Calculated properties

formula, space group, system, method, remark, result, experimental value
ordered Cd0.5Zn0.5Te, R3m, "[1-100], [0001] shear strain component = +1.2%", HSE06@PBE, -, theoretical smallest valence-to-conduction band gap at the same k-point 1.518 eV, -
lithium lead oxide (Li8PbO6), R-3, (11-20)-plane biaxial strain: -3%, DFT-PBEsol, -, electron effective mass 0.72 mₑ, -
indium gallium aluminum oxide (InGaAl2O6), Cm, (010)-plane biaxial strain: +3%, DFT-PBEsol, -, maximum first-shell Ga–neighbour separation r_max 1.901 Å; ε_⊥ (normal to the (010) plane) -1.540 %, -
rutile IrO2, -, -, DFT-r2SCAN, -, ΔH_f -0.94 eV atom⁻¹, formation enthalpy -242 kJ/mol
ordered Hf0.5Ti0.5O2, Pmmm, (001)-plane biaxial strain: -1%, DFT-PBEsol, -, volume 11.3 Å^3/atom, -
TaMoSe4, -, "sheet, +1.2% biaxial strain in its plane", DFT-PBEsol, -, work function φ 5.50 eV, -
ordered MnS0.5Se0.5, R-3m, (0001)-plane biaxial strain: +1.5%, DFT-PBEsol, -, theoretical smallest valence-to-conduction band gap at the same k-point 0.612 eV, -
CdZnSn2O6, R3, -1.6% biaxial strain in the (0001) plane, DFT-PBE, -, "harmonic average of the effective mass of holes over crystal directions 2.361 mₑ; energy difference ΔE with respect to the unstrained lattice 6.556 meV per atom; average in-plane normal stress (+ tensile, − compressive) -5.019 GPa", -
strontium hafnium tin oxide (Sr2HfSnO6), P4/mmm, -, DFT-PBEsol, -, theoretical smallest valence-to-conduction band gap at the same k-point 3.016 eV, -
indium bromide (InBr), Cmcm, lattice fixed to that of InI, MACE-MPA-0 (machine-learned potential), without LO-TO splitting, top zone-centre optical mode 90 1/cm, -
indium gallium aluminum antimonide (In2GaAlSb4), R3m, -1.5% [11-20] uniaxial strain, DFT-PBE, -, unit-cell parameter c 44.70 Å; D_calc 5.114 g cm⁻³; mean NN distance 2.734 Å; min. Sb–1NN distance 2.691 Å; maximum first-shell Sb–neighbour separation r_max 2.869 Å, -
cesium potassium lead bromide (CsKPb2Br6), P4/mmm, -, HSE06@PBE, -, theoretical bandgap energy 2.13 eV, -